Compound & Space group & Case & Functional & Remark & Result \\
\hline
HfV2S2Se3Te & Cm, monoclinic & - & HSE06+D3(BJ) & - & volume 20 Å³/atom \\
Nb-V-Au compound NbVAu8 & Cmmm, orthorhombic & - & DFT (PBEsol) & - & net spin moment 0.0 μB per atom \\
Ba-Pd-Zn compound BaPdZn2 & R-3m, rhombohedral & - & HISS+SOC & - & density of states within about 0.2 eV of the Fermi energy 0.506 states/eV per atom; mean Fermi velocity ⟨vF⟩ 5.945 10⁵ m/s \\
magnesium copper phosphide MgCuP & P63mc, hexagonal & - & DFT (PBEsol) & - & lowest optical phonon frequency at Γ (imaginary shown as negative) 113.7 cm^-1 \\
AgCuScAlS4 & I-4 & - & PET-OMAD-S (machine-learned potential) & - & compression modulus 76 GPa \\
Cs4AuBr3 & Cmmm & - & GAM & doubtful & mh* (harmonic average over directions) 2.549 m₀ \\
Ba2AlGeP & P21/m, monoclinic & - & PET-OMAD-S (machine-learned potential) & - & ΔHf -0.7 eV per atom \\
rutile tin dioxide & P42/mnm, tetragonal & [001]–[110] shear strain: +2.4% & rigid-ion Morse (force field) & - & strain energy 2.699 meV atom⁻¹; tangential stress 3.011 GPa \\
gallium aluminum nitride GaAl2N3 & Immm, orthorhombic & under an applied pressure of 4 GPa & DFT-LDA & - & volume 8 Å³/atom \\
Cu2STe & P-4m2, tetragonal & - & r2SCAN meta-GGA & - & phonon-limited in-plane resistivity ρab at room temperature 18.04 μΩ·cm; phonon-limited resistivity along the c axis at room temperature 36.78 μΩ·cm; λ 0.418; electron mean free path λ (300 K) 7.328 nm \\
Mg2Sn2P3As & C2 & - & PBEsol+D3(BJ) & - & polycrystalline transverse sound velocity 2.517 km/s; θD from elastic constants 288.2 K \\
niobium platinum germanide NbPtGe & P21/m, monoclinic & - & DFT (PBEsol) & without LO-TO splitting & highest optical phonon frequency at Γ 262 cm^-1 \\
barium strontium manganese oxide Ba2SrMn2O8 & R-3m, rhombohedral & ε_biax = +1.5% in the (0001) plane & MACE-MPA-0 (machine-learned potential) & without LO-TO splitting & highest optical phonon frequency at Γ 840 cm^-1 \\
W-Ir compound W7Ir & Pm-3, cubic & - & r2SCAN meta-GGA & - & ΔHf 0.0 eV per atom \\
barium strontium calcium sulfide Ba2SrCaS4 & Cmmm, orthorhombic & - & r2SCAN meta-GGA & - & maximum zone-centre phonon frequency ω_max of the modelled cell 266.9 cm^-1; formation energy referenced to the Cmmm phases of Sr3CaS4 and Ba3CaS4 39.70 meV atom⁻¹ \\
gallium aluminum phosphide GaAl2P3 & P3m1, trigonal & uniaxially strained by +2% along [0001] & GFN1-xTB (tight binding) & - & strain energy 3.040 meV atom⁻¹; σ_uniaxial (tensile > 0) 2.300 GPa \\